ωB97M-V//r2SCAN+rVV10 gives the reaction [C4H10O2Si]H* + Hf(NMe2)4 → [C4H10O2Si]Hf(NMe2)3* + HNMe2 (Hf(NMe2)4 = tetrakis(dimethylamido)hafnium) at a full inhibitor layer of butyltrihydroxysilane (bound by Si(nBu)(OH)3 + H* → SiC4H11O2* + H2O; 2.8 per nm²), less one molecule per cell, on amorphous SiO2 with 4.1×10¹⁴ OH/cm² (1.45 nm² cell) (remark: not checked against measurements; from a constrained structure, not a true saddle; one patch of a glass that a learned potential made; the slab has a lower form) an ETS − E(separated reactants) of -1.17 eV and an activation barrier relative to the adsorbed state of 0.09 eV.
optB88-vdW//r2SCAN+rVV10 predicts that the reaction Ru(EtCp)2 → C14H17Ru* + H* (by C-H scission; Ru(EtCp)2 = bis(ethylcyclopentadienyl)ruthenium) at a full inhibitor layer of iodoethane (bound by EtI → C2H4* + I* + ½ H2; 2.5 per nm²) on clean Ru(0001) (1.57 nm² cell) (remark: not checked against measurements; the inhibitors move aside, over an unknown barrier) has an ETS − E(separated reactants) of 0.50 eV, an activation barrier relative to the adsorbed state of 1.55 eV, a change in transition-state energy on inhibition, inhibited minus uninhibited, most favourable site on each surface of 2.17 eV and an E(adsorbed products) − E(separated reactants) of 0.00 eV.
r2SCAN+rVV10 gives the reaction N-H* + MoCl5 → N-MoCl4* + HCl at a full inhibitor layer of trichloro(propyl)silane (bound by Si(nPr)Cl3 + H* → SiC3H7Cl2* + HCl; 2.6 per nm²), less one molecule per cell, on amorphous Si3N4 with 4.3 NH2 and 4.3 NH per nm² (1.16 nm² cell) (remark: not checked against measurements; from a constrained structure, not a true saddle; its edge-sharing tetrahedra may be unusually reactive; one patch of a glass that a learned potential made; the slab has a lower form) an ETS − E(separated reactants) of 0.40 eV, an activation barrier relative to the adsorbed state of 1.15 eV and a change in transition-state energy on inhibition, inhibited minus uninhibited, most favourable site on each surface of 1.39 eV.